Q: What does r2SCAN+rVV10 give for amorphous 76.5SiO2-16B2O3-7.4Li2O (mol%) (remark: a learned potential made the glass)?
A: The longitudinal speed of sound is 5.43 km s⁻¹ and the transverse elastic wave velocity is 3.28 km s⁻¹.